MACE-MPA-0 (machine-learned potential) gives orthorhombic GeSc2Te3S (Imm2) (remark: doubtful: the cell and its end members may not have kept one structure) an enthalpy of mixing ΔH_mix from the I-4m2 end members GeSc2Te4 and GeSc2S4 of 38.34 meV per atom.